BaIn₂Sn₃ in C2/m
functional: DFT (r2SCAN)
number of electrons in occupied 5p states per Ba atom: 6.0
centroid of the occupied Ba 5p PDOS (E_F = 0): -14.34 eV
number of electrons in occupied 5s states per In atom: 1.4
centroid of the occupied In 5s PDOS (E_F = 0): -5.15 eV
number of electrons in occupied 5p states per In atom: 2.0
centroid of the occupied In 5p PDOS (E_F = 0): -3.29 eV

AgCo(SeO₄)₂ in C2/m
functional: r²SCAN+U
number of electrons in occupied 2p states per O atom: 4.9
occupied O 2p band centre relative to the VBM: -3.19 eV